Relaxed structures from a DFT study of Bi on Zn's site in MgZnSe2 (P-4m2)

They can include metastable forms and reference structures, such as a clean host or a free molecule. Learned potentials proposed many of the starting structures, and made any amorphous part.

A periodic cell (BiMg24Se48Zn23, charge +2, atomic moments summing to 0.7 μB), relaxed in r2SCAN+rVV10:
96
Lattice="0 8.1612 11.6317 8.1612 -12.2419 0 8.1612 12.2419 0" pbc="T T T"
Mg 8.175 -0.014 0
Se 7.917 -10.197 1.378
Se 4.322 2.042 1.371
Se 8.153 -6.121 1.52
Se 4.086 -2.04 1.524
Se 8.161 -2.046 1.526
Se 12.24 -2.045 1.527
Se 8.197 2.042 1.508
Se 12.209 2.04 1.508
Se 4.082 6.121 1.52
Se 8.162 6.125 1.521
Se 12.241 6.122 1.521
Se 8.152 10.205 1.525
Zn 10.197 -5.961 2.826
Zn 10.201 10.039 2.826
Zn 6.105 -6.108 2.895
Zn 6.136 -2.06 2.899
Zn 10.201 -2.012 2.894
Bi 2.038 2.041 2.886
Zn 10.205 2.04 2.936
Zn 6.133 6.139 2.89
Zn 10.202 6.089 2.89
Zn 6.105 10.187 2.901
Zn 6.277 2.039 2.993
Zn 14.129 2.04 2.993
Se 6.117 -4.085 4.28
Se 10.2 -4.037 4.3
Se 6.116 -0.013 4.288
Se 10.199 0.005 4.293
Se 14.278 -0.01 4.289
Se 6.119 4.095 4.283
Se 10.201 4.076 4.288
Se 14.278 4.092 4.286
Se 10.199 8.114 4.293
Se 6.119 8.161 4.279
Se 2.036 4.31 4.427
Se 10.195 12.014 4.426
Mg 8.147 -4.068 5.809
Mg 8.168 0.002 5.822
Mg 12.224 0.004 5.825
Mg 8.172 4.082 5.821
Mg 12.225 4.08 5.824
Mg 8.15 8.14 5.808
Mg 12.247 8.14 5.809
Mg 4.089 8.176 5.81
Mg 4.173 -0.022 5.911
Mg 4.178 4.112 5.909
Mg 16.218 4.11 5.909
Mg 8.056 12.223 5.911
Se 8.156 -2.039 7.337
Se 4.062 2.047 7.345
Se 8.153 2.04 7.335
Se 12.246 2.04 7.34
Se 8.165 6.114 7.337
Se 12.236 6.113 7.336
Se 4.08 10.205 7.34
Se 8.166 10.166 7.35
Se 8.173 14.291 7.346
Se 8.16 -6.083 7.364
Se 4.079 6.161 7.367
Se 12.231 10.163 7.353
Zn 6.122 -2.046 8.707
Zn 10.198 -2.033 8.696
Zn 6.125 2.058 8.716
Zn 10.197 2.06 8.701
Zn 2.039 6.117 8.735
Zn 6.14 6.114 8.72
Zn 10.201 6.113 8.72
Zn 14.261 6.115 8.715
Zn 6.115 10.198 8.708
Zn 10.198 10.191 8.743
Zn 6.113 14.301 8.72
Zn 10.198 14.289 8.751
Se 6.079 0.002 10.071
Se 10.197 -0.001 10.086
Se 2.037 4.089 10.113
Se 6.115 4.082 10.103
Se 10.198 4.075 10.103
Se 14.283 4.086 10.103
Se 10.199 8.149 10.102
Se 2.035 8.179 10.101
Se 6.156 8.162 10.084
Se 14.243 8.161 10.084
Se 6.159 12.246 10.072
Se 10.2 12.241 10.096
Mg 8.129 0.103 11.524
Mg 4.104 8.061 11.532
Mg 16.289 8.064 11.535
Mg 4.103 12.345 11.522
Mg 4.082 4.068 11.622
Mg 8.158 4.095 11.616
Mg 12.237 4.096 11.615
Mg 12.222 8.145 11.629
Mg 8.171 12.258 11.626
Mg 12.227 12.255 11.625
Mg 8.153 16.314 11.623

A periodic cell (BiMg12Se24Zn11, charge +2, net moment 1 μB), relaxed in HSE06:
48
Lattice="-4.0806 -8.1612 -5.8158 4.0806 -8.1612 5.8158 -8.1612 4.0806 5.8158" pbc="T T T"
Zn -6.267 -6.136 -2.838
Se -2.08 -12.274 -1.528
Se -6.117 -8.167 -1.515
Se -6.088 -4.081 -1.539
Se -2.039 -8.368 -1.384
Se -2.036 -3.891 -1.385
Mg -8.15 -4.177 -0.09
Mg -8.155 -8.171 0.008
Mg -4.18 -8.181 0.1
Mg -4.169 -4.081 0.1
Se -0.214 -14.292 1.378
Se -7.932 -2.041 1.386
Se -4.087 -10.236 1.536
Se -0.02 -10.242 1.528
Se -8.144 -6.12 1.519
Se -4.07 -6.128 1.545
Se -0.009 -6.125 1.533
Se -4.041 -2.016 1.53
Se -0.003 -2.011 1.538
Zn -10.185 -6.259 2.828
Zn -6.139 -10.212 2.884
Zn -2.065 -10.192 2.906
Zn -6.111 -6.13 2.911
Zn -2.032 -6.112 2.927
Bi -10.195 -2.05 2.893
Zn -2.027 -2.057 2.944
Zn -5.969 -2.038 3.012
Se -6.12 -12.241 4.277
Se -6.122 -8.178 4.273
Se -2.019 -8.167 4.273
Se 2.006 -8.146 4.284
Se -6.12 -4.095 4.297
Se -2.05 -4.086 4.297
Se -6.118 0.016 4.302
Mg -8.175 -8.082 5.71
Mg -4.067 -8.065 5.718
Mg -0.017 -8.155 5.816
Mg -4.073 -4.078 5.819
Mg -0.029 -4.085 5.816
Mg -8.061 -4.092 5.905
Mg -8.059 0.004 5.908
Se -4.086 -6.128 7.335
Se -0.035 -6.124 7.326
Se -4.087 -2.045 7.329
Zn -6.128 -6.003 8.641
Zn -2.055 -6.119 8.718
Zn -6.111 -2.047 8.699
Mg -4.093 -4.177 11.528

A periodic cell (BiMg12Se24Zn11, charge +1), relaxed in HSE06:
48
Lattice="-4.0806 -8.1612 -5.8158 4.0806 -8.1612 5.8158 -8.1612 4.0806 5.8158" pbc="T T T"
Zn -6.25 -6.13 -2.9
Se -2.082 -12.269 -1.554
Se -6.083 -4.091 -1.561
Se -6.116 -8.141 -1.515
Se -2.041 -3.812 -1.35
Se -2.041 -8.405 -1.345
Mg -8.13 -4.134 -0.087
Mg -8.158 -8.146 -0.002
Mg -4.153 -8.184 0.086
Mg -4.152 -4.032 0.079
Se -0.254 -14.277 1.333
Se -7.886 -2.022 1.337
Se -4.102 -10.235 1.544
Se -0.005 -10.247 1.521
Se -8.142 -6.099 1.513
Se -4.071 -6.104 1.518
Se -0.003 -6.106 1.488
Se -4.025 -1.985 1.543
Se 0.025 -1.972 1.546
Zn -6.143 -10.204 2.901
Zn -2.054 -10.197 2.893
Zn -10.174 -6.209 2.861
Zn -6.104 -6.107 2.901
Zn -2.022 -6.093 2.887
Bi -10.194 -2.03 2.902
Zn -2.003 -2.025 2.933
Zn -5.995 -2.01 2.967
Se -2.009 -8.143 4.236
Se -6.129 -12.233 4.292
Se -6.117 -8.154 4.272
Se 1.995 -8.117 4.258
Se -6.118 -4.069 4.287
Se -2.04 -4.071 4.28
Se -6.128 0.031 4.305
Mg -8.19 -8.1 5.708
Mg -4.043 -8.076 5.719
Mg -0.018 -8.143 5.804
Mg -4.069 -4.064 5.802
Mg -0.018 -4.078 5.807
Mg -8.085 -4.106 5.882
Mg -8.095 0.058 5.893
Se -4.102 -6.111 7.319
Se -0.074 -6.114 7.321
Se -4.08 -2.028 7.317
Zn -2.082 -6.105 8.718
Zn -6.137 -6.011 8.666
Zn -6.12 -2.03 8.678
Mg -4.123 -4.133 11.534

A periodic cell (BiMg12Se24Zn11, net moment 1 μB), relaxed in HSE06 with forces of up to 0.14 eV/Å left:
48
Lattice="-4.0806 -8.1612 -5.8158 4.0806 -8.1612 5.8158 -8.1612 4.0806 5.8158" pbc="T T T"
Zn -6.285 -6.191 -2.881
Se -2.057 -12.21 -1.553
Se -6.095 -4.124 -1.577
Se -6.117 -8.182 -1.476
Se -2.019 -8.136 -1.529
Se -2.065 -3.678 -1.248
Mg -8.128 -4.187 -0.069
Mg -4.065 -12.254 0
Mg -4.022 -8.181 -0.021
Mg -0.022 -8.192 -0.028
Mg -4.181 -4.051 0.096
Mg 0.049 -4.054 0.094
Se -0.377 -14.343 1.316
Se -7.745 -2.108 1.311
Se -4.103 -10.216 1.516
Se -0.025 -10.229 1.505
Se -8.137 -6.146 1.527
Se -4.066 -6.141 1.51
Se 0.008 -6.144 1.484
Se -3.995 -2.002 1.575
Se 0.072 -2.009 1.567
Bi -10.191 -1.474 2.535
Zn -6.131 -10.219 2.897
Zn -2.065 -10.209 2.888
Zn 1.977 -10.043 2.881
Zn -6.093 -6.142 2.898
Zn -2.014 -6.113 2.878
Zn -1.957 -2.044 2.935
Zn -10.148 -6.063 2.961
Zn -5.967 -2.064 3.005
Se -2.03 -8.153 4.246
Se -6.138 -12.248 4.312
Se -6.118 -8.188 4.285
Se 1.981 -8.059 4.269
Se -6.098 -4.123 4.321
Se -2.022 -4.099 4.296
Se -6.137 -0.006 4.329
Mg 4.02 -8.26 5.742
Mg -8.182 -8.158 5.764
Mg -4.058 -8.162 5.769
Mg -0.033 -8.165 5.82
Mg -4.053 -4.119 5.824
Mg -4.081 -0.026 5.838
Se -4.131 -6.16 7.349
Se -0.122 -6.129 7.338
Se -4.084 -2.072 7.329
Zn -2.117 -6.131 8.746
Zn -6.128 -1.975 8.698

A periodic cell (BiMg12Se24Zn11, charge -1), relaxed in HSE06 with forces of up to 0.14 eV/Å left:
48
Lattice="-4.0806 -8.1612 -5.8158 4.0806 -8.1612 5.8158 -8.1612 4.0806 5.8158" pbc="T T T"
Zn -6.261 -6.214 -2.876
Zn -1.974 -10.217 -2.775
Se -6.105 -4.128 -1.584
Se -1.933 -12.259 -1.465
Se -6.118 -8.203 -1.457
Se -2.031 -8.231 -1.493
Se -2.054 -3.589 -1.275
Mg -8.139 -4.176 -0.074
Mg -0.091 -0.131 -0.05
Mg -4.003 -12.273 -0.003
Mg -4.005 -8.215 -0.013
Mg -0.046 -8.2 -0.035
Mg -4.15 -4.034 0.043
Mg 0.015 -4.073 0.07
Se -0.398 -14.384 1.316
Se -7.67 -2.118 1.265
Se -4.117 -10.245 1.525
Se -0.061 -10.18 1.543
Se -8.169 -6.142 1.501
Se -4.044 -6.123 1.465
Se 0.009 -6.147 1.495
Se 0.107 -2.054 1.579
Se -3.981 -2.008 1.578
Bi -10.164 -1.347 2.403
Zn 1.98 -10.008 2.843
Zn -6.096 -6.104 2.814
Zn -6.162 -10.227 2.869
Zn -2.095 -10.169 2.929
Zn -2.02 -6.144 2.891
Zn 2.03 -6.043 2.917
Zn -1.932 -2.047 2.921
Zn -5.968 -2.076 2.998
Se -6.13 -8.15 4.158
Se -6.164 -12.234 4.324
Se -2.146 -8.134 4.318
Se 1.951 -8.048 4.284
Se -6.096 -4.133 4.316
Se -1.976 -4.105 4.29
Se -6.148 -0.006 4.318
Mg -0.085 -8.175 5.812
Mg -4.029 -4.104 5.785
Mg -4.096 -0.022 5.83
Mg -7.979 -8.177 5.902
Mg -4.266 -8.171 5.872
Se -4.107 -6.091 7.345
Se -0.115 -6.141 7.349
Se -4.114 -2.074 7.306
Zn -2.108 -6.111 8.749

A periodic cell (BiMg12Se24Zn11, charge -2, net moment 1 μB), relaxed in HSE06 with forces of up to 0.11 eV/Å left:
48
Lattice="-4.0806 -8.1612 -5.8158 4.0806 -8.1612 5.8158 -8.1612 4.0806 5.8158" pbc="T T T"
Zn -1.959 -10.119 -2.761
Zn -6.381 -6.159 -2.765
Se -1.935 -12.228 -1.504
Se -6.242 -4.102 -1.476
Se -2.084 -4.066 -1.454
Se -6.117 -8.181 -1.393
Se -2.005 -8.127 -1.437
Mg -3.955 -12.308 0.031
Mg -3.992 -8.155 0.037
Mg -0.022 -8.189 0.042
Mg -4.119 -3.99 -0.013
Mg -0.095 -4.029 0.035
Mg -0.034 -0.014 0.012
Mg -8.179 -8.107 0.087
Mg -8.341 -3.958 0.085
Se -7.263 -1.946 1.183
Se -0.714 -14.302 1.265
Se -4.109 -10.238 1.511
Se -4.037 -6.051 1.486
Se 0.043 -6.098 1.511
Se -8.161 -6.034 1.53
Se -0.041 -10.23 1.556
Se -3.866 -2.02 1.622
Se 0.14 -2.009 1.574
Bi -10.115 -1.976 1.668
Zn -6.085 -6.023 2.822
Zn -6.157 -10.212 2.866
Zn -2.089 -10.226 2.936
Zn -1.996 -6.1 2.878
Zn 1.946 -10.255 2.999
Zn 2.033 -6.112 2.974
Zn -1.85 -2.021 2.971
Zn -5.843 -1.992 3.105
Se -6.133 -8.095 4.115
Se -6.211 -12.264 4.222
Se -2.104 -8.118 4.245
Se 1.973 -8.173 4.295
Se -1.949 -4.09 4.34
Se -6.084 -4.083 4.361
Se -6.143 0.057 4.403
Mg -4.226 -8.162 5.808
Mg -0.085 -8.217 5.829
Mg -4.019 -4.107 5.831
Mg -7.988 -8.198 5.881
Se -4.22 -6.133 7.329
Se -4.124 -2.049 7.32
Se -0.188 -6.181 7.353
Zn -2.209 -6.156 8.694

A periodic cell (BiMg12Se24Zn11, net moment 1 μB), relaxed in HSE06:
48
Lattice="-4.0806 -8.1612 -5.8158 4.0806 -8.1612 5.8158 -8.1612 4.0806 5.8158" pbc="T T T"
Zn -6.295 -6.088 -2.871
Se -2.086 -12.311 -1.552
Se -6.115 -8.125 -1.505
Se -6.12 -4.068 -1.524
Se -2.037 -4.049 -1.515
Se -2.037 -8.527 -1.237
Mg -4.09 -12.231 0.009
Mg -8.146 -8.109 0.027
Mg -8.154 -4.051 -0.013
Mg -4.055 -4.025 -0.021
Mg -0.032 -4.004 -0.018
Mg -4.154 -8.151 0.104
Se -0.402 -14.215 1.304
Se -7.726 -1.929 1.312
Se -0.003 -10.212 1.542
Se -8.134 -6.069 1.546
Se -4.074 -6.06 1.52
Se 0.01 -6.058 1.477
Se -3.969 -2 1.526
Se 0.042 -1.977 1.525
Se -4.12 -10.218 1.561
Bi -10.19 -2.584 2.517
Zn -6.148 -10.193 2.935
Zn -2.056 -10.192 2.903
Zn 2.009 -10.224 2.943
Zn -10.183 -6.237 2.889
Zn -6.091 -6.077 2.921
Zn -2.009 -6.068 2.869
Zn -1.966 -2.009 2.922
Zn -5.929 -1.961 2.976
Se -2.006 -8.109 4.223
Se -6.142 -12.218 4.317
Se 1.993 -8.164 4.253
Se -6.117 -8.13 4.301
Se -2.03 -4.051 4.29
Se -6.102 -4.03 4.301
Se -6.107 0.063 4.339
Mg -8.206 -8.057 5.733
Mg -4.025 -8.021 5.737
Mg 4.02 -8.156 5.759
Mg -0.014 -8.141 5.807
Mg -4.058 -4.035 5.818
Mg -8.074 -4.073 5.901
Se -4.131 -6.065 7.335
Se -0.118 -6.11 7.33
Se -4.077 -2.002 7.332
Zn -2.119 -6.09 8.73
Zn -6.13 -2.075 8.691

A periodic cell (BiMg12Se24Zn11, charge +3), relaxed in HSE06:
48
Lattice="-4.0806 -8.1612 -5.8158 4.0806 -8.1612 5.8158 -8.1612 4.0806 5.8158" pbc="T T T"
Zn -6.294 -6.124 -2.77
Se -2.081 -12.251 -1.516
Se -6.119 -8.179 -1.519
Se -6.094 -4.048 -1.523
Se -2.04 -8.291 -1.447
Se -2.037 -3.953 -1.439
Mg -8.17 -4.195 -0.1
Mg -8.15 -8.172 0.014
Mg -4.205 -8.157 0.108
Mg -4.193 -4.11 0.119
Se -0.158 -14.286 1.428
Se -7.995 -2.029 1.434
Se -4.073 -10.218 1.516
Se -0.037 -10.212 1.52
Se -8.142 -6.115 1.518
Se -4.061 -2.025 1.509
Se -0.038 -2.027 1.515
Se -4.067 -6.133 1.566
Se -0.014 -6.119 1.567
Zn -10.2 -6.29 2.77
Zn -6.133 -10.198 2.857
Zn -2.077 -10.167 2.907
Zn -6.115 -6.133 2.915
Zn -2.054 -2.07 2.944
Bi -10.192 -2.043 2.882
Zn -2.041 -6.112 2.957
Zn -5.935 -2.042 3.059
Se -6.109 -12.227 4.251
Se -6.129 -8.181 4.263
Se -2.026 -8.171 4.302
Se 2.013 -8.149 4.299
Se -6.118 -4.103 4.303
Se -2.057 -4.082 4.306
Se -6.104 0.028 4.294
Mg -8.165 -8.04 5.697
Mg -4.091 -8.023 5.702
Mg -0.015 -8.15 5.82
Mg -4.072 -4.067 5.828
Mg -0.038 -4.073 5.816
Mg -8.035 -4.053 5.916
Mg -8.023 -0.026 5.914
Se -4.064 -6.119 7.34
Se 0.011 -6.115 7.319
Se -4.093 -2.037 7.333
Zn -6.121 -5.957 8.592
Zn -2.023 -6.11 8.71
Zn -6.103 -2.036 8.709
Mg -4.066 -4.203 11.503

A periodic cell (BiMg12Se24Zn11, charge -3), relaxed in HSE06 with forces of up to 0.21 eV/Å left:
48
Lattice="-4.0806 -8.1612 -5.8158 4.0806 -8.1612 5.8158 -8.1612 4.0806 5.8158" pbc="T T T"
Zn -1.946 -10.118 -2.765
Zn -6.389 -6.137 -2.7
Se -1.869 -12.23 -1.522
Se -1.968 -8.165 -1.385
Se -6.306 -4.082 -1.403
Se -6.104 -8.177 -1.35
Se -2.111 -3.989 -1.348
Mg -4.164 -3.948 0.038
Mg -3.864 -12.369 0.051
Mg -3.963 -8.167 0.063
Mg 0.007 -8.217 0.086
Mg -8.189 -8.091 0.099
Mg -0.117 -3.992 0.104
Mg -12.059 -3.946 0.075
Mg -8.534 -3.857 0.05
Se -0.867 -14.242 1.24
Se -7.322 -1.996 1.286
Se -4.073 -10.274 1.504
Se 0.047 -6.106 1.543
Se -8.189 -5.972 1.472
Se -3.998 -6.04 1.488
Se -0.013 -10.274 1.57
Se 0.136 -1.944 1.598
Bi -10.221 -1.99 1.684
Se -3.89 -2.006 1.697
Zn -6.104 -5.983 2.745
Zn -6.156 -10.248 2.832
Zn -2.059 -10.256 2.949
Zn -1.985 -6.145 2.937
Zn 1.966 -10.239 3.033
Zn 2.062 -6.129 2.987
Zn -1.846 -2.02 3.001
Zn -5.883 -2 3.169
Se -6.239 -12.373 4.048
Se -6.134 -8.069 3.973
Se -2.105 -8.174 4.306
Se 2.084 -8.167 4.331
Se -6.066 -4.118 4.383
Se -1.896 -4.11 4.37
Se -6.175 0.055 4.448
Mg -4.354 -8.335 5.784
Mg -0.005 -8.247 5.821
Mg -3.992 -4.173 5.836
Mg -7.858 -8.259 5.87
Se -4.28 -6.243 7.257
Se -4.131 -2.076 7.273
Se -0.192 -6.24 7.357
Zn -2.269 -6.279 8.597

A periodic cell (BiMg12Se24Zn11, charge +3), relaxed in DD-RSH-CAM:
48
Lattice="-4.0806 -8.1612 -5.8158 4.0806 -8.1612 5.8158 -8.1612 4.0806 5.8158" pbc="T T T"
Zn -6.29 -6.122 -2.771
Se -2.079 -12.25 -1.498
Se -6.12 -8.179 -1.506
Se -6.096 -4.045 -1.506
Se -2.041 -8.275 -1.444
Se -2.037 -3.97 -1.436
Mg -8.17 -4.196 -0.098
Mg -8.15 -8.172 0.014
Mg -4.207 -8.156 0.105
Mg -4.193 -4.112 0.117
Se -0.135 -14.285 1.425
Se -8.018 -2.029 1.43
Se -4.071 -10.216 1.497
Se -0.04 -10.21 1.503
Se -8.141 -6.116 1.504
Se -4.064 -2.027 1.49
Se -0.041 -2.029 1.499
Se -4.065 -6.134 1.55
Se -0.016 -6.12 1.55
Zn -10.202 -6.289 2.771
Zn -6.132 -10.199 2.853
Zn -2.078 -10.167 2.907
Zn -6.113 -6.135 2.915
Zn -2.057 -2.07 2.943
Bi -10.192 -2.043 2.885
Zn -2.041 -6.114 2.96
Zn -5.938 -2.042 3.056
Se -6.108 -12.224 4.268
Se -6.128 -8.185 4.28
Se -2.028 -8.173 4.321
Se 2.015 -8.15 4.317
Se -6.118 -4.105 4.316
Se -2.059 -4.082 4.322
Se -6.103 0.03 4.307
Mg -8.163 -8.04 5.699
Mg -4.093 -8.021 5.706
Mg -0.014 -8.149 5.822
Mg -4.072 -4.068 5.828
Mg -0.039 -4.074 5.816
Mg -8.035 -4.052 5.913
Mg -8.021 -0.026 5.911
Se -4.064 -6.119 7.328
Se 0.017 -6.114 7.304
Se -4.095 -2.037 7.318
Zn -6.123 -5.958 8.593
Zn -2.018 -6.108 8.707
Zn -6.105 -2.036 8.712
Mg -4.064 -4.203 11.506

A periodic cell (BiMg12Se24Zn11, charge +2, net moment 1 μB), relaxed in DD-RSH-CAM:
48
Lattice="-4.0806 -8.1612 -5.8158 4.0806 -8.1612 5.8158 -8.1612 4.0806 5.8158" pbc="T T T"
Zn -6.264 -6.135 -2.839
Se -2.079 -12.272 -1.512
Se -6.117 -8.167 -1.502
Se -6.088 -4.079 -1.523
Se -2.04 -8.356 -1.376
Se -2.036 -3.904 -1.378
Mg -8.15 -4.176 -0.088
Mg -8.154 -8.171 0.008
Mg -4.18 -8.18 0.098
Mg -4.169 -4.082 0.099
Se -0.201 -14.291 1.37
Se -7.946 -2.041 1.378
Se -4.086 -10.235 1.519
Se -0.021 -10.24 1.512
Se -8.144 -6.12 1.505
Se -4.068 -6.128 1.529
Se -0.009 -6.125 1.518
Se -4.044 -2.018 1.513
Se -0.005 -2.013 1.522
Zn -10.187 -6.256 2.828
Zn -6.138 -10.212 2.882
Zn -2.065 -10.192 2.906
Zn -6.11 -6.131 2.911
Zn -2.032 -6.113 2.929
Bi -10.195 -2.051 2.893
Zn -2.03 -2.057 2.942
Zn -5.972 -2.037 3.011
Se -6.119 -12.24 4.292
Se -6.122 -8.18 4.288
Se -2.02 -8.168 4.29
Se 2.008 -8.148 4.301
Se -6.12 -4.096 4.311
Se -2.051 -4.086 4.312
Se -6.117 0.018 4.316
Mg -8.174 -8.082 5.712
Mg -4.068 -8.065 5.72
Mg -0.017 -8.155 5.817
Mg -4.073 -4.079 5.819
Mg -0.03 -4.086 5.816
Mg -8.062 -4.092 5.902
Mg -8.059 0.003 5.906
Se -4.086 -6.128 7.321
Se -0.031 -6.123 7.311
Se -4.089 -2.045 7.314
Zn -6.129 -6.005 8.642
Zn -2.052 -6.118 8.716
Zn -6.112 -2.047 8.701
Mg -4.091 -4.177 11.53

A periodic cell (BiMg12Se24Zn11, charge +1), relaxed in DD-RSH-CAM:
48
Lattice="-4.0806 -8.1612 -5.8158 4.0806 -8.1612 5.8158 -8.1612 4.0806 5.8158" pbc="T T T"
Zn -6.247 -6.13 -2.901
Se -2.082 -12.267 -1.539
Se -6.115 -8.141 -1.5
Se -6.083 -4.09 -1.547
Se -2.041 -8.393 -1.335
Se -2.041 -3.824 -1.34
Mg -8.129 -4.133 -0.086
Mg -8.157 -8.146 -0.002
Mg -4.152 -8.184 0.085
Mg -4.151 -4.032 0.078
Se -0.244 -14.277 1.324
Se -7.896 -2.023 1.328
Se -4.102 -10.234 1.529
Se -0.006 -10.247 1.506
Se -8.142 -6.099 1.499
Se -4.071 -6.104 1.503
Se -0.004 -6.106 1.473
Se -4.027 -1.986 1.528
Se 0.024 -1.973 1.531
Zn -6.143 -10.204 2.901
Zn -2.054 -10.197 2.893
Zn -10.175 -6.205 2.863
Zn -6.104 -6.107 2.901
Zn -2.022 -6.093 2.888
Bi -10.194 -2.03 2.901
Zn -2.004 -2.025 2.933
Zn -5.999 -2.01 2.966
Se -6.128 -12.233 4.307
Se -6.117 -8.155 4.287
Se -2.01 -8.143 4.251
Se 1.996 -8.119 4.273
Se -6.118 -4.069 4.301
Se -2.041 -4.071 4.295
Se -6.127 0.032 4.319
Mg -8.19 -8.101 5.71
Mg -4.043 -8.078 5.72
Mg -0.018 -8.143 5.804
Mg -4.069 -4.064 5.802
Mg -0.018 -4.078 5.807
Mg -8.086 -4.106 5.881
Mg -8.096 0.057 5.891
Se -4.102 -6.111 7.304
Se -0.071 -6.114 7.306
Se -4.081 -2.028 7.302
Zn -2.08 -6.104 8.717
Zn -6.136 -6.016 8.667
Zn -6.121 -2.03 8.679
Mg -4.122 -4.132 11.536

A periodic cell (BiMg12Se24Zn11, net moment 1 μB), relaxed in DD-RSH-CAM:
48
Lattice="-4.0806 -8.1612 -5.8158 4.0806 -8.1612 5.8158 -8.1612 4.0806 5.8158" pbc="T T T"
Zn -6.282 -6.192 -2.879
Se -6.092 -4.122 -1.563
Se -2.061 -12.208 -1.538
Se -6.118 -8.184 -1.461
Se -2.021 -8.135 -1.51
Se -2.063 -3.681 -1.224
Mg -8.125 -4.189 -0.071
Mg -4.028 -8.18 -0.016
Mg -0.019 -8.191 -0.024
Mg -4.181 -4.05 0.099
Mg 0.053 -4.055 0.096
Se -0.381 -14.345 1.295
Se -7.744 -2.111 1.292
Se -4.101 -10.217 1.501
Se -0.027 -10.229 1.49
Se -8.136 -6.148 1.513
Se -4.067 -6.139 1.499
Se 0.008 -6.144 1.475
Se -4.001 -1.999 1.559
Se 0.066 -2.009 1.552
Bi -10.192 -1.452 2.515
Zn -6.13 -10.218 2.897
Zn -2.065 -10.209 2.89
Zn 1.98 -10.055 2.88
Zn -6.094 -6.145 2.901
Zn -2.016 -6.113 2.881
Zn -1.963 -2.044 2.935
Zn -10.151 -6.061 2.956
Zn -5.971 -2.064 3.005
Se -6.135 -12.248 4.324
Se -6.118 -8.191 4.303
Se -2.027 -8.154 4.261
Se 1.979 -8.067 4.281
Se -6.097 -4.125 4.335
Se -2.024 -4.098 4.31
Se -6.132 -0.003 4.342
Mg 4.02 -8.261 5.739
Mg -8.186 -8.155 5.763
Mg -4.054 -8.161 5.769
Mg -0.032 -8.164 5.819
Mg -4.053 -4.12 5.825
Mg 0.012 -4.093 5.816
Mg -4.079 -0.028 5.839
Se -4.127 -6.159 7.334
Se -0.116 -6.128 7.322
Se -4.083 -2.074 7.316
Zn -2.112 -6.13 8.744
Zn -6.128 -1.978 8.699

A periodic cell (BiMg12Se24Zn11, charge -1), relaxed in DD-RSH-CAM:
48
Lattice="-4.0806 -8.1612 -5.8158 4.0806 -8.1612 5.8158 -8.1612 4.0806 5.8158" pbc="T T T"
Zn -6.253 -6.213 -2.876
Zn -1.976 -10.21 -2.782
Se -6.101 -4.128 -1.57
Se -1.938 -12.256 -1.452
Se -2.035 -8.23 -1.47
Se -6.12 -8.204 -1.443
Se -2.05 -3.612 -1.264
Mg -8.138 -4.176 -0.075
Mg -0.092 -0.13 -0.052
Mg -4.004 -12.272 -0.001
Mg -4.012 -8.216 -0.007
Mg -0.045 -8.197 -0.032
Mg -4.147 -4.034 0.045
Mg 0.018 -4.076 0.07
Se -7.679 -2.118 1.249
Se -0.389 -14.383 1.302
Se -4.117 -10.247 1.513
Se -0.065 -10.178 1.531
Se -8.168 -6.143 1.487
Se -4.047 -6.122 1.455
Se 0.011 -6.147 1.486
Se 0.103 -2.054 1.562
Se -3.985 -2.007 1.562
Bi -10.161 -1.329 2.385
Zn 1.981 -10.027 2.842
Zn -6.098 -6.104 2.82
Zn -6.161 -10.229 2.873
Zn -2.096 -10.169 2.932
Zn -2.023 -6.143 2.89
Zn 2.032 -6.048 2.92
Zn -1.936 -2.046 2.921
Zn -5.977 -2.075 2.995
Se -6.132 -8.151 4.179
Se -6.164 -12.235 4.338
Se -2.142 -8.131 4.331
Se 1.949 -8.061 4.295
Se -6.097 -4.132 4.331
Se -1.974 -4.103 4.303
Se -6.145 -0.005 4.33
Mg -0.084 -8.173 5.812
Mg -4.027 -4.1 5.782
Mg -4.096 -0.023 5.831
Mg -7.99 -8.171 5.902
Mg -4.258 -8.164 5.871
Se -4.103 -6.086 7.328
Se -0.108 -6.14 7.335
Se -4.113 -2.075 7.293
Zn -2.105 -6.112 8.747

A periodic cell (BiMg12Se24Zn11, charge -2, net moment 1 μB), relaxed in DD-RSH-CAM with forces of up to 0.14 eV/Å left:
48
Lattice="-4.0806 -8.1612 -5.8158 4.0806 -8.1612 5.8158 -8.1612 4.0806 5.8158" pbc="T T T"
Zn -1.961 -10.107 -2.765
Zn -6.371 -6.161 -2.765
Se -1.938 -12.221 -1.495
Se -6.24 -4.103 -1.462
Se -6.116 -8.183 -1.377
Se -2.006 -8.112 -1.425
Se -2.083 -4.08 -1.441
Mg -3.956 -12.307 0.031
Mg -3.991 -8.152 0.036
Mg -0.024 -8.184 0.041
Mg -4.117 -3.995 -0.014
Mg -0.095 -4.033 0.034
Mg -0.035 -0.016 0.012
Mg -8.178 -8.108 0.088
Mg -8.342 -3.959 0.086
Se -7.286 -1.946 1.183
Se -0.689 -14.304 1.264
Se -4.107 -10.237 1.497
Se -0.041 -10.228 1.54
Se -4.039 -6.052 1.474
Se 0.045 -6.098 1.498
Se -8.162 -6.036 1.514
Se -3.872 -2.022 1.607
Se 0.139 -2.012 1.557
Bi -10.113 -1.979 1.682
Zn -6.086 -6.018 2.821
Zn -6.156 -10.212 2.866
Zn -2.089 -10.226 2.937
Zn -1.996 -6.097 2.876
Zn 1.947 -10.268 2.995
Zn 2.034 -6.113 2.974
Zn -1.852 -2.02 2.969
Zn -5.852 -1.992 3.105
Se -6.134 -8.093 4.126
Se -6.212 -12.266 4.233
Se 1.971 -8.181 4.304
Se -2.103 -8.115 4.256
Se -6.086 -4.083 4.377
Se -1.95 -4.088 4.353
Se -6.142 0.058 4.419
Mg -4.226 -8.162 5.807
Mg -0.085 -8.217 5.828
Mg -4.02 -4.106 5.83
Mg -7.99 -8.197 5.881
Se -0.182 -6.18 7.34
Se -4.219 -6.131 7.311
Se -4.123 -2.049 7.306
Zn -2.208 -6.16 8.693
